Calculated properties

| crystal | symmetry | case | functional | remark | result | observed |
|---|---|---|---|---|---|---|
| TaHg3 | Pm-3m | - | PBE | - | lowest optical phonon at the zone centre (negative if imaginary) 62.39 cm⁻¹ | - |
| CsCl-type CoSi | Pm-3m | +2.4% biaxial strain in the (111) plane | PBE | - | lowest optical phonon at the zone centre (negative if imaginary) 209.5 cm⁻¹ | - |
| RbK2Mn2F7 | I4/mmm | under biaxial strain of +0.5% in the (001) plane | PBE | not the ground state | lowest optical phonon at the zone centre (negative if imaginary) 57.91 cm⁻¹ | - |
| AuAlSe2 | - | sheet, biaxial in-plane strain ε = +3% | LDA | - | lowest optical phonon at the zone centre (negative if imaginary) -39.00 cm⁻¹ | - |
| seifertite (SiO2) | - | - | PBE | - | lowest optical phonon at the zone centre (negative if imaginary) 336.3 cm⁻¹; mean electronic relative permittivity 3.539; long-wavelength refractive index (mean over directions) 1.881 | SiO2 (cristobalite): refractive index 1.487 (at 589 nm); SiO2 (α-quartz, P3121): electronic permittivity 2.4 |
| SnGe2SiO8 | C2 | - | PET-OMat-S (machine-learned potential) | - | lowest optical phonon at the zone centre (negative if imaginary) 75.00 cm⁻¹ | - |
| Ti4C3N | Pm-3m | - | PBEsol | - | lowest optical phonon at the zone centre (negative if imaginary) 295.9 cm⁻¹ | - |
| HfZrTi2O8 | Pmm2 | - | MACE-MPA-0+D3(BJ) (machine-learned potential) | - | lowest optical phonon at the zone centre (negative if imaginary) -133.2 cm⁻¹ | - |
| Ta2AsP | Imm2 | +4.5% uniaxial deformation along [010], cell otherwise fixed | MACE-MPA-0 (machine-learned potential) | - | lowest optical phonon at the zone centre (negative if imaginary) 94.49 cm⁻¹ | - |
| CdHgZn2S4 | P3m1 | under biaxial strain of -2% in the (0001) plane | PBE | - | lowest optical phonon at the zone centre (negative if imaginary) 26.31 cm⁻¹ | - |
| CuAu-ordered AgInSe2 | P-4m2 | +3% biaxial strain in the (110) plane | LDA | - | lowest optical phonon at the zone centre (negative if imaginary) 36.28 cm⁻¹ | - |
| BaBrI | F-43m | under 4 GPa pressure | r2SCAN | - | lowest optical phonon at the zone centre (negative if imaginary) 105.5 cm⁻¹ | - |
| WMoSe4 | - | sheet | MACE-MPA-0 (machine-learned potential) | - | lowest optical phonon at the zone centre (negative if imaginary) 103.8 cm⁻¹ | - |
| AuAgCd2Pb2 | F222 | - | AM05 | - | lowest optical phonon at the zone centre (negative if imaginary) 44.54 cm⁻¹ | - |
| YSc2N3 | P-3m1 | uniaxial strain ∥ [1-100]: -1.6% | PBE | - | lowest optical phonon at the zone centre (negative if imaginary) 142.8 cm⁻¹ | - |
| WMoO6 | Fm-3m | - | PET-OMat-S (machine-learned potential) | - | lowest optical phonon at the zone centre (negative if imaginary) -182.3 cm⁻¹ | - |